Task: estimate the rev-vdW-DF2 result for the band of the O-H stretch of weakly hydrogen-bonded OH bonded to Si (2 modes per cell) at the reacting site before the step O-H* + O-MoOCl3* → (O)2MoOCl2* + HCl (earlier: MoOCl4 binds at O-H and loses Cl as HCl) on amorphous SiO2 slab bearing 4.1 OH per square nanometer of surface (slab model with a cell area of 1.5 nm²) (remark: such values missed their lab check in r2SCAN+rVV10; one small patch, and a learned potential made the glass).
Answer: harmonic wavenumber (intensity-weighted mean) 3606 cm-1